Calculated properties

- Sr$_{2}$Zn$_{2}$Al (space group Immm, orthorhombic): PBEsol density of electronic states g(E) within roughly 0.2 eV on either side of the Fermi level 0.594 states/eV per atom, Voigt–Reuss–Hill shear modulus 22.54 GPa, aggregate Young's modulus Y (VRH) 56.07 GPa, free-carrier plasma energy averaged over all directions 4.205 eV, ρ$_{0λ}$ averaged over transport directions 16.12 10⁻¹⁶ Ω m², Poisson's ratio (Hill) 0.244
- HfSb2 (space group I4/mcm): vdW-DF-C09 density of electronic states g(E) within roughly 0.2 eV on either side of the Fermi level 0.235 states/eV per atom
- SrCo$_{2}$O$_{3}$ (space group Cmmm, orthorhombic): r2SCAN density of electronic states g(E) within roughly 0.2 eV on either side of the Fermi level 0.410 states/eV per atom, electron spin polarization in an energy window around E$_{F}$ -47.79 %
- V$_{2}$W$_{2}$CN (space group I-4m2, tetragonal): r2SCAN density of electronic states g(E) within roughly 0.2 eV on either side of the Fermi level 0.441 states/eV per atom, free-carrier plasma energy averaged over all directions 4.423 eV, Drude ħω_p (ab-plane component) 4.519 eV, free-carrier plasma energy in the c direction 4.226 eV, ρ$_{0λ}$ averaged over transport directions 11.46 10⁻¹⁶ Ω m², (ρλ)_ab 11.06 10⁻¹⁶ Ω m²
- Ti$_{3}$Si$_{5}$ (space group P-62m, hexagonal): MS0 density of electronic states g(E) within roughly 0.2 eV on either side of the Fermi level 0.510 states/eV per atom
- Al$_{4}$Ge (space group I4/m, tetragonal): r2SCAN density of electronic states g(E) within roughly 0.2 eV on either side of the Fermi level 0.374 states/eV per atom
- MnNiSe$_{2}$ (space group P-4m2, tetragonal): rVV10+SOC (remark: doubtful: the run may have ended in a false, metastable or unconverged electronic or spin state) density of electronic states g(E) within roughly 0.2 eV on either side of the Fermi level 1.163 states/eV per atom, highest spin magnetic moment among all atomic sites 2.602 μ_B, maximum absolute local orbital moment 0.038 μ_B
- Ti$_{4}$TaV$_{3}$Mn$_{2}$ (space group Amm2, orthorhombic), uniaxially strained by +2% along [100]: HSE03+SOC density of electronic states g(E) within roughly 0.2 eV on either side of the Fermi level 0.899 states/eV per atom
- La$_{2}$ZnNiSb$_{2}$ (space group P-6m2, hexagonal): PBEsol density of electronic states g(E) within roughly 0.2 eV on either side of the Fermi level 0.800 states/eV per atom, Voigt–Reuss–Hill shear modulus 37.90 GPa, aggregate Young's modulus Y (VRH) 97.98 GPa, elastic stiffness coefficient c$_{11}$ 139.6 GPa, elastic stiffness coefficient c$_{12}$ 81.66 GPa, elastic stiffness coefficient c$_{13}$ 48.87 GPa
- Li2AuCu3 (space group P4/mmm), on the lattice of Pd2AuCu3: optPBE-vdW density of electronic states g(E) within roughly 0.2 eV on either side of the Fermi level 0.309 states/eV per atom
- Ti$_{3}$Ni (space group P4/mmm, tetragonal): LDA (VWN) density of electronic states g(E) within roughly 0.2 eV on either side of the Fermi level 1.123 states/eV per atom, average Fermi velocity 2.409 10⁵ m/s
- Hf$_{2}$ZrAl$_{3}$ (space group Cmmm, orthorhombic), constrained to the Hf$_{2}$ZrIn$_{3}$ lattice: HISS density of electronic states g(E) within roughly 0.2 eV on either side of the Fermi level 0.545 states/eV per atom